Calculated properties

Crystal & Space group & Case & Functional & Remark & Result \\
\hline
trigonal ScIn$_{4}$GaN$_{6}$ & P3 & neutral In vacancy (site 1 of 2), 36-atom cell, from the pure elements & SevenNet-l3i5 (machine-learned potential) & - & energy of formation 5.60 eV \\
tetragonal CaZrV$_{2}$O$_{8}$ & I$\bar{4}$m2 & (1 0 0) surface plane, 3.5 Å film & HISS+SOC & - & VBM depth below vacuum 8.84 eV \\
orthorhombic In$_{4}$GaTe$_{5}$ & Immm & (0 1 0) surface plane, 9.2 Å film & DFT-HSE06 & doubtful: it includes the strain energy of another functional's geometry & γ$_{surf}$ 0.18 J/m2 \\
tetragonal Zr$_{4}$GaSi & P4/mcc & (1 0 1) surface plane, 4.1 Å film & r2SCAN+SOC & doubtful: it includes the strain energy of another functional's geometry & γ$_{surf}$ 1.94 J/m2 \\
orthorhombic Hf$_{3}$CuC & Cmcm & - & DFT-PBEsol & - & E$_{form}$ -0.52 eV atom⁻¹ \\
hexagonal Ca$_{3}$Sn & P6$_{3}$/m & - & DFT-HSE06 & - & average DOS within approximately ±0.2 eV of the Fermi level 0.262 states/eV per atom \\
orthorhombic magnesium silicon nitride & - & N-site F (site 2 of 2), 1 in 16 & vdW-DF-cx & doubtful: it includes the strain energy of another functional's geometry & ΔE$_{sub}$ 0.94 eV \\
tetragonal Ta$_{2}$Ge & I4/mcm & (1 0 1) surface plane, 4.0 Å film & PET-OMat-S (machine-learned potential) & - & γ$_{surf}$ 1.85 J/m2 \\
Mo$_{2}$Se$_{3}$Te & - & free-standing 2D crystal & HSEsol & doubtful & electron affinity (EA) 4.12 eV \\
tetragonal SrZr$_{2}$Pt$_{2}$ & I4/mmm & - & DFT-r2SCAN & - & a 4.689 Å; unit cell dimension c 10.83 Å \\
monoclinic RhPt$_{8}$Pd$_{2}$ & C2/m & (1 0 0) surface plane, 6.8 Å film & DFT-PBEsol & - & γ$_{surf}$ 2.14 J/m2 \\
monoclinic K$_{6}$Na$_{6}$Bi$_{3}$Sb & Cm & - & DFT-HSE06 & doubtful: it includes the strain energy of another functional's geometry & E$_{mix}$ (ref. K$_{3}$Na$_{3}$Bi$_{2}$ and K$_{3}$Na$_{3}$Sb$_{2}$, both P3m1) 1.471 meV per atom \\
orthorhombic VWMo$_{2}$Si$_{8}$ & Cmm2 & (0 1 0) surface plane, 11.7 Å film & DFT-r2SCAN & - & electron work function 4.51 eV \\
trigonal Ir$_{2}$Pt & P$\bar{3}$m1 & (0001) surface plane, 13.4 Å film & rev-vdW-DF2 & - & electron work function 5.90 eV \\
monoclinic tricopper silicide & C2/m & Si-site Bi, 1 in 8 & DFT-r2SCAN & - & ΔE$_{sub}$ 1.94 eV \\
monoclinic ScBiSb$_{2}$Te$_{6}$ & Cm & neutral Sb vacancy (site 1 of 2), 30-atom cell, from the pure elements & rev-vdW-DF2 & doubtful: it includes the strain energy of another functional's geometry & energy of formation 1.92 eV \\